Computed values

## Al4SnO8 in C2/m
MACE-MPA-0 (machine-learned potential) results
remark: without LO-TO splitting
highest Γ-point phonon frequency: 806 cm^-1

## Sr4Cd in Pm-3m
vdW-DF2 results
average DOS within approximately ±0.2 eV of the Fermi level: 1.547 states/eV per atom

## Pb3Ge2S2Se3 in R3m
PET-OMat-S (machine-learned potential) results
remark: without LO-TO splitting
highest Γ-point phonon frequency: 234 cm^-1

## InGeS in R-3m
rVV10 results
lowest Γ-point phonon frequency excluding acoustic modes (imaginary reported as negative): 40.91 cm^-1